crystal & symmetry & system & theory & calculated band gap E$_g$ [eV] & experiment \\
\hline
BaAu2SnSeO3 & P1 & - & HSE06 & 1.83 & - \\
BaCuBiS$_3$ & No. 11 & under uniaxial strain of +0.75% in the [010] direction & HSE06 & 1.83 & - \\
In4Al2NP5 & Pm & - & HSE06 & 0.49 & - \\
FeAu$_2$In & No. 47 & uniaxially strained by +3% along [100], zero transverse strain & HSE06 & 0.00 & - \\
NiAs-type BeSe & - & pressurized to 4 GPa & GW (G₀W₀@r2SCAN) & 1.02 & BeSe (adamantine, F-43m) at ambient pressure: band gap = 4.3 eV (300 K) \\
CsSbN$_2$ & No. 227 & pressurized to 2 GPa & evGW0@r2SCAN & 2.04 & - \\
Ag$_2$Al$_2$S$_3$Te & No. 5 & under uniaxial strain of +1.6% in the [001] direction & HSE06 & 2.61 & - \\
FePt$_4$Pd & No. 123 & 120° spiral magnetic order & PBEsol & 0.00 & - \\